* SrCuCrF₇ [C2/c]: DFT-r2SCAN energy relative to the most stable decomposition products 40 meV per atom
* CrP₂O₇ [P2₁]: r2SCAN+rVV10 energy relative to the most stable decomposition products 7 meV per atom
* NaPtPb [P4/nmm]: DFT-r2SCAN energy relative to the most stable decomposition products 16 meV per atom, Fermi-level density of states 0.32 per eV per atom
* NaNbSe₂ [P6₃/mmc]: DFT-r2SCAN energy relative to the most stable decomposition products -31 meV per atom, cohesive energy E_c 4.34 eV atom⁻¹
* Sr₂Co₂O₅ [Pmc2₁]: r2SCAN+U energy relative to the most stable decomposition products 1 meV per atom
* Nb₅Au₇ [P3m1]: DFT-r2SCAN energy relative to the most stable decomposition products 46 meV per atom
* K₂NiP₂ [Cmcm]: DFT-r2SCAN energy relative to the most stable decomposition products -48 meV per atom
* Mn4Rh5As [P4/m]: DFT-r2SCAN energy relative to the most stable decomposition products 21 meV per atom, Fermi-level density of states 0.33 per eV per atom